First-principles data

- Ga3InMg3Tl [C2, No. 5]: vdW-DF2 (remark: doubtful: it includes the strain energy of another functional's geometry) enthalpy of mixing ΔH_mix from the Immm end members Mg3In2Ga3 and Mg3Tl2Ga3 6.581 meV per atom